{"formula": "GaPdNb", "sg": "Fmm2", "xc": "r2SCAN meta-GGA", "density of states within about 0.4 eV of the Fermi level [states/eV per atom]": 0.390}
{"formula": "YLa", "sg": "P4/mmm", "xc": "DFT-LDA", "density of states within about 0.4 eV of the Fermi level [states/eV per atom]": 1.398}
{"formula": "RhNiZn2", "sg": "I4/mmm", "xc": "DFT-LDA", "density of states within about 0.4 eV of the Fermi level [states/eV per atom]": 0.445}
{"formula": "hexagonal TiB2", "xc": "TPSS", "density of states within about 0.4 eV of the Fermi level [states/eV per atom]": 0.139}